Relaxed structures from a DFT study of the reaction OH* + tBuOH → OtBu* + H2O (surface group's replacement) on hydroxylated wurtzite ZnO(0001), with 5.6 bridging OH per nm²

They can include metastable forms and reference structures, such as a clean host or a free molecule. Learned potentials proposed many of the starting structures, and made any amorphous part.

A slab (C4H20O54Zn48), relaxed in r2SCAN+rVV10 with the first 54 atoms held:
126
Lattice="11.174 0 0 -5.587 9.677 0 0 0 27.5" pbc="T T F"
H 0.863 1.576 6
H 6.45 1.576 6
H 0.863 4.802 6
H 6.45 4.802 6
H 0.863 8.027 6
H 6.45 8.027 6
O 0.86 1.577 6.964
O 6.447 1.577 6.964
O 3.672 3.197 6.997
O 9.259 3.197 6.997
O 0.86 4.803 6.964
O 6.447 4.803 6.964
O -1.915 6.423 6.997
O 3.672 6.423 6.997
O 0.86 8.028 6.964
O 6.447 8.029 6.964
O -1.915 9.648 6.997
O 3.672 9.648 6.997
Zn 4.475 1.585 7.592
Zn 10.062 1.585 7.592
Zn 1.898 3.19 7.626
Zn 7.486 3.19 7.626
Zn -1.112 4.81 7.592
Zn 4.475 4.81 7.592
Zn -3.688 6.416 7.626
Zn 1.898 6.416 7.626
Zn -1.112 8.036 7.592
Zn 4.475 8.036 7.592
Zn -3.688 9.642 7.626
Zn 1.898 9.642 7.626
O 4.606 1.587 9.586
O 10.193 1.587 9.586
O 1.752 3.179 9.559
O 7.339 3.179 9.559
O -0.981 4.812 9.586
O 4.606 4.812 9.586
O 1.752 6.405 9.559
O 7.339 6.405 9.559
O -0.981 8.038 9.586
O 4.606 8.038 9.586
O -3.836 9.63 9.559
O 1.752 9.63 9.559
Zn 3.638 3.2 10.166
Zn 9.225 3.2 10.166
Zn -1.949 6.425 10.166
Zn 3.638 6.425 10.166
Zn -1.949 9.651 10.166
Zn 3.638 9.651 10.166
Zn 0.864 1.565 10.272
Zn 6.451 1.565 10.272
Zn 0.864 4.791 10.272
Zn 6.451 4.79 10.272
Zn 0.864 8.016 10.272
Zn 6.451 8.016 10.272
O 3.584 3.201 12.119
O 9.172 3.198 12.13
O -2.005 6.421 12.132
O 3.573 6.421 12.127
O -2.003 9.641 12.129
O 3.582 9.639 12.122
O 0.89 1.573 12.227
O 6.48 1.572 12.227
O 0.883 4.802 12.232
O 6.477 4.802 12.23
O 0.88 8.018 12.235
O 6.476 8.022 12.231
Zn 4.558 1.586 12.656
Zn 10.144 1.577 12.662
Zn -1.031 4.812 12.69
Zn 4.558 4.813 12.673
Zn -1.034 8.03 12.697
Zn 4.559 8.028 12.675
Zn 1.785 3.189 12.948
Zn 7.366 3.188 12.953
Zn 1.778 6.409 12.967
Zn 7.37 6.413 12.97
Zn -3.808 9.637 12.955
Zn 1.783 9.631 12.951
O 4.536 1.613 14.575
O 10.115 1.56 14.585
O -1.053 4.817 14.622
O 4.536 4.827 14.595
O -1.061 8.043 14.632
O 4.534 8.021 14.597
O 1.807 3.194 14.946
O 7.386 3.184 14.964
O 1.78 6.402 14.992
O 7.385 6.414 14.978
O -3.789 9.644 14.965
O 1.797 9.616 14.955
Zn 3.717 0.007 15.289
Zn 3.716 3.215 15.301
Zn 9.307 3.179 15.284
Zn 3.707 6.423 15.32
Zn 3.711 9.631 15.306
Zn -1.875 6.423 15.353
Zn 0.677 1.568 15.548
Zn 6.268 1.586 15.542
Zn 0.677 4.783 15.572
Zn 6.258 4.809 15.574
Zn 0.677 8.022 15.553
Zn 6.257 8.028 15.579
O 5.288 0.085 16.676
O -0.278 3.134 16.651
O 5.263 3.239 16.696
O 5.265 6.429 16.71
O 5.265 9.621 16.694
O -0.377 6.428 16.794
H 5.15 0.261 17.611
H -0.413 3.104 17.6
H 5.127 3.29 17.645
H 5.135 9.603 17.646
H 5.136 6.445 17.662
H -1.824 8.367 17.834
H -2.749 6.864 17.988
C -0.612 6.605 18.184
H 0.757 8.28 18.331
H -1.619 4.703 18.416
C -1.891 7.424 18.379
H 1.495 6.699 18.622
H 0.118 4.666 18.811
C 0.602 7.306 18.798
C -0.799 5.256 18.882
H -2.083 7.637 19.434
H -1.034 5.396 19.94
H 0.49 7.447 19.876

A slab (C4H20O54Zn48), relaxed in r2SCAN+rVV10 with the first 54 atoms held:
126
Lattice="11.174 0 0 -5.587 9.677 0 0 0 27.5" pbc="T T F"
H 0.863 1.576 6
H 6.45 1.576 6
H 0.863 4.802 6
H 6.45 4.802 6
H 0.863 8.027 6
H 6.45 8.027 6
O 0.86 1.577 6.964
O 6.447 1.577 6.964
O 3.672 3.197 6.997
O 9.259 3.197 6.997
O 0.86 4.803 6.964
O 6.447 4.803 6.964
O -1.915 6.423 6.997
O 3.672 6.423 6.997
O 0.86 8.028 6.964
O 6.447 8.029 6.964
O -1.915 9.648 6.997
O 3.672 9.648 6.997
Zn 4.475 1.585 7.592
Zn 10.062 1.585 7.592
Zn 1.898 3.19 7.626
Zn 7.486 3.19 7.626
Zn -1.112 4.81 7.592
Zn 4.475 4.81 7.592
Zn -3.688 6.416 7.626
Zn 1.898 6.416 7.626
Zn -1.112 8.036 7.592
Zn 4.475 8.036 7.592
Zn -3.688 9.642 7.626
Zn 1.898 9.642 7.626
O 4.606 1.587 9.586
O 10.193 1.587 9.586
O 1.752 3.179 9.559
O 7.339 3.179 9.559
O -0.981 4.812 9.586
O 4.606 4.812 9.586
O 1.752 6.405 9.559
O 7.339 6.405 9.559
O -0.981 8.038 9.586
O 4.606 8.038 9.586
O -3.836 9.63 9.559
O 1.752 9.63 9.559
Zn 3.638 3.2 10.166
Zn 9.225 3.2 10.166
Zn -1.949 6.425 10.166
Zn 3.638 6.425 10.166
Zn -1.949 9.651 10.166
Zn 3.638 9.651 10.166
Zn 0.864 1.565 10.272
Zn 6.451 1.565 10.272
Zn 0.864 4.791 10.272
Zn 6.451 4.79 10.272
Zn 0.864 8.016 10.272
Zn 6.451 8.016 10.272
O 3.582 3.198 12.122
O 9.171 3.195 12.129
O -2.005 6.415 12.133
O 3.573 6.416 12.126
O -2.002 9.638 12.13
O 3.583 9.635 12.119
O 0.893 1.578 12.228
O 6.476 1.576 12.227
O 0.88 4.808 12.236
O 6.476 4.804 12.23
O 0.882 8.025 12.232
O 6.477 8.024 12.23
Zn 4.556 1.583 12.663
Zn 10.145 1.573 12.656
Zn -1.034 4.806 12.697
Zn 4.558 4.809 12.675
Zn -1.032 8.025 12.691
Zn 4.559 8.024 12.672
Zn 1.783 9.638 12.949
Zn 1.782 3.195 12.951
Zn 7.366 3.19 12.955
Zn 1.778 6.419 12.965
Zn 7.369 6.414 12.969
Zn -3.808 9.638 12.955
O 10.123 1.542 14.575
O 4.527 1.596 14.585
O -1.06 4.789 14.632
O 4.534 4.813 14.598
O -1.054 8.018 14.622
O 4.536 8.007 14.594
O 1.806 9.637 14.947
O 1.797 3.215 14.956
O 7.386 3.186 14.964
O 1.78 6.43 14.991
O 7.385 6.416 14.978
O -3.788 9.647 14.966
Zn 9.305 3.148 15.29
Zn 3.712 3.203 15.307
Zn 3.707 6.412 15.32
Zn 3.716 9.618 15.302
Zn -1.867 9.655 15.287
Zn -1.875 6.411 15.352
Zn 0.68 1.57 15.543
Zn 6.265 1.585 15.547
Zn 0.679 4.813 15.549
Zn 6.258 4.803 15.579
Zn 0.676 8.048 15.574
Zn 6.257 8.023 15.575
O 5.308 0.023 16.652
O -0.301 3.068 16.678
O 5.267 3.214 16.694
O 5.265 6.407 16.711
O 5.26 9.592 16.697
O -0.375 6.408 16.792
H 5.173 0.059 17.601
H -0.444 2.885 17.611
H 5.137 3.233 17.645
H 5.122 9.535 17.646
H 5.135 6.394 17.663
H -1.83 4.47 17.825
H -2.753 5.976 17.972
C -0.615 6.229 18.182
H 0.75 4.551 18.328
C -1.898 5.414 18.368
H -1.616 8.134 18.411
H 1.489 6.13 18.629
C 0.594 5.524 18.798
H 0.118 8.164 18.816
C -0.802 7.577 18.88
H -2.097 5.201 19.423
H 0.477 5.379 19.875
H -1.044 7.436 19.937

A slab (C4H20O54Zn48), relaxed in r2SCAN+rVV10 with the first 54 atoms held:
126
Lattice="11.174 0 0 -5.587 9.677 0 0 0 27.5" pbc="T T F"
H 0.863 1.576 6
H 6.45 1.576 6
H 0.863 4.802 6
H 6.45 4.802 6
H 0.863 8.027 6
H 6.45 8.027 6
O 0.86 1.577 6.964
O 6.447 1.577 6.964
O 3.672 3.197 6.997
O 9.259 3.197 6.997
O 0.86 4.803 6.964
O 6.447 4.803 6.964
O -1.915 6.423 6.997
O 3.672 6.423 6.997
O 0.86 8.028 6.964
O 6.447 8.029 6.964
O -1.915 9.648 6.997
O 3.672 9.648 6.997
Zn 4.475 1.585 7.592
Zn 10.062 1.585 7.592
Zn 1.898 3.19 7.626
Zn 7.486 3.19 7.626
Zn -1.112 4.81 7.592
Zn 4.475 4.81 7.592
Zn -3.688 6.416 7.626
Zn 1.898 6.416 7.626
Zn -1.112 8.036 7.592
Zn 4.475 8.036 7.592
Zn -3.688 9.642 7.626
Zn 1.898 9.642 7.626
O 4.606 1.587 9.586
O 10.193 1.587 9.586
O 1.752 3.179 9.559
O 7.339 3.179 9.559
O -0.981 4.812 9.586
O 4.606 4.812 9.586
O 1.752 6.405 9.559
O 7.339 6.405 9.559
O -0.981 8.038 9.586
O 4.606 8.038 9.586
O -3.836 9.63 9.559
O 1.752 9.63 9.559
Zn 3.638 3.2 10.166
Zn 9.225 3.2 10.166
Zn -1.949 6.425 10.166
Zn 3.638 6.425 10.166
Zn -1.949 9.651 10.166
Zn 3.638 9.651 10.166
Zn 0.864 1.565 10.272
Zn 6.451 1.565 10.272
Zn 0.864 4.791 10.272
Zn 6.451 4.79 10.272
Zn 0.864 8.016 10.272
Zn 6.451 8.016 10.272
O 3.574 3.171 12.129
O 9.182 3.207 12.126
O 3.592 6.412 12.122
O -2.003 9.622 12.141
O 3.589 9.643 12.108
O 0.9 1.568 12.221
O 6.469 1.608 12.224
O 0.897 4.803 12.244
O 6.448 4.785 12.22
O -1.993 6.386 12.166
O 0.875 8.055 12.233
O 6.472 8.054 12.218
Zn 4.555 1.568 12.689
Zn 10.154 1.582 12.662
Zn 4.536 4.784 12.692
Zn -1.033 8.024 12.696
Zn 4.556 8.035 12.672
Zn -1 4.765 12.751
Zn 7.385 0.007 12.913
Zn 1.789 6.438 12.923
Zn 7.31 6.416 12.884
Zn 1.778 3.168 12.973
Zn 7.391 3.203 12.971
Zn -3.808 9.651 12.999
O 4.544 1.514 14.617
O 10.122 1.559 14.557
O 4.48 4.761 14.618
O 4.534 8.019 14.586
O -0.967 4.771 14.724
O -1.035 7.931 14.667
O 7.414 0.064 14.909
O 7.305 6.41 14.89
O 1.805 6.537 14.925
O 1.787 3.156 14.978
O 7.421 3.242 14.958
Zn -1.986 6.323 15.022
O -3.773 9.629 14.999
Zn 3.704 3.122 15.331
Zn 3.731 6.416 15.306
Zn 3.736 9.644 15.305
Zn 0.767 8.151 15.439
Zn -1.866 9.587 15.357
Zn 6.294 1.626 15.55
Zn 9.325 3.124 15.451
Zn 0.864 4.838 15.534
Zn 6.233 4.784 15.573
Zn 6.248 8.026 15.595
Zn 0.607 1.569 15.658
O 5.301 3.118 16.68
O 5.297 6.366 16.679
O -0.258 9.515 16.675
O 5.243 9.534 16.685
O -0.595 2.708 16.913
H -0.278 3.552 17.293
O 0.381 5.287 17.33
H 3.044 4.724 17.388
H 2.354 7.117 17.492
H 10.702 0.092 17.608
H 5.181 3.099 17.634
H 5.142 6.38 17.627
H -0.339 9.41 17.626
H 2.088 3.469 18.208
C 2.455 4.497 18.286
C 1.271 5.466 18.397
C 1.797 6.907 18.414
H 0.955 7.6 18.469
H 3.129 4.564 19.146
H 2.462 7.1 19.261
H 0.135 4.164 19.694
C 0.508 5.19 19.697
H -0.351 5.861 19.762
H 1.135 5.334 20.58

A slab (C4H20O54Zn48), relaxed in r2SCAN+rVV10 with the first 54 atoms held:
126
Lattice="11.174 0 0 -5.587 9.677 0 0 0 27.5" pbc="T T F"
H 0.863 1.576 6
H 6.45 1.576 6
H 0.863 4.802 6
H 6.45 4.801 6
H 0.863 8.027 6
H 6.45 8.027 6
O 0.86 1.577 6.964
O 6.447 1.577 6.964
O 3.672 3.197 6.997
O 9.259 3.197 6.997
O 0.86 4.803 6.964
O 6.447 4.803 6.964
O -1.915 6.423 6.997
O 3.672 6.423 6.997
O 0.86 8.028 6.964
O 6.447 8.029 6.964
O -1.915 9.648 6.997
O 3.672 9.649 6.997
Zn 4.475 1.585 7.592
Zn 10.062 1.585 7.592
Zn 1.898 3.19 7.625
Zn 7.486 3.19 7.625
Zn -1.112 4.81 7.592
Zn 4.475 4.81 7.592
Zn -3.689 6.416 7.625
Zn 1.899 6.416 7.625
Zn -1.112 8.036 7.592
Zn 4.475 8.036 7.592
Zn -3.689 9.642 7.625
Zn 1.898 9.642 7.625
O 4.606 1.587 9.586
O 10.193 1.587 9.586
O 1.751 3.179 9.559
O 7.339 3.179 9.559
O -0.981 4.812 9.586
O 4.606 4.812 9.586
O 1.752 6.405 9.559
O 7.339 6.405 9.559
O -0.981 8.038 9.586
O 4.606 8.038 9.586
O -3.836 9.63 9.559
O 1.751 9.63 9.559
Zn 3.638 3.2 10.166
Zn 9.225 3.2 10.166
Zn -1.949 6.425 10.166
Zn 3.638 6.425 10.166
Zn -1.949 9.651 10.166
Zn 3.638 9.651 10.166
Zn 0.864 1.565 10.272
Zn 6.451 1.565 10.272
Zn 0.864 4.791 10.272
Zn 6.451 4.79 10.272
Zn 0.864 8.016 10.272
Zn 6.451 8.016 10.272
O 3.597 3.15 12.146
O 9.174 3.235 12.14
O -2.013 6.442 12.118
O -1.964 9.63 12.115
O 3.65 9.668 12.127
O 0.884 1.576 12.224
O 6.451 1.589 12.233
O 6.434 4.746 12.207
O 3.583 6.43 12.151
O 0.915 8.023 12.237
O 6.448 8.017 12.194
O 0.877 4.801 12.262
Zn 10.148 1.63 12.705
Zn 4.536 4.793 12.695
Zn -1.052 4.85 12.731
Zn -1.013 8.028 12.702
Zn 4.553 1.541 12.788
Zn 4.57 8.035 12.753
Zn 1.795 3.173 12.93
Zn 7.318 6.384 12.86
Zn -3.781 9.605 12.874
Zn 1.829 9.674 12.863
Zn 7.373 3.183 12.98
Zn 1.788 6.409 12.976
O -1.009 1.748 14.646
O 4.427 4.776 14.62
O -0.939 7.984 14.629
O 4.507 1.442 14.736
O -1.095 5.006 14.669
O 4.584 8.062 14.686
O 7.532 0.058 14.834
O 7.215 6.298 14.79
O -3.766 9.587 14.811
O 1.787 3.141 14.976
O 7.397 3.17 14.978
O 1.762 6.416 15.069
Zn 9.421 0.059 15.302
Zn 3.721 3.118 15.34
Zn -2.102 6.554 15.281
Zn 0.792 1.457 15.358
Zn -1.869 3.338 15.402
Zn 3.743 6.445 15.357
Zn 0.849 8.183 15.351
Zn 0.693 4.744 15.464
Zn 6.204 4.762 15.543
Zn -1.895 9.467 15.515
Zn 6.311 1.549 15.575
Zn 6.402 7.98 15.687
O 10.973 0.144 16.695
O 5.28 3.203 16.708
O 5.267 6.403 16.74
O -2.811 7.912 16.698
O 0.052 9.532 16.735
O -0.513 3.841 16.852
H -0.195 3.21 17.503
H 10.848 0.251 17.641
H -2.694 7.778 17.642
H 5.16 3.342 17.65
H 5.128 6.392 17.691
H 1.215 7.387 17.847
H 2.477 9.527 17.8
H -0.531 7.368 18.133
C 0.342 9.353 18.113
H 7.261 1.386 18.189
C 7.287 0.315 18.418
C 0.404 7.855 18.419
H 4.774 1.402 18.68
H -1.722 9.566 18.714
C 4.833 0.343 18.941
H 7.569 0.195 19.468
H 0.592 7.66 19.478
H 5.019 0.252 20.014
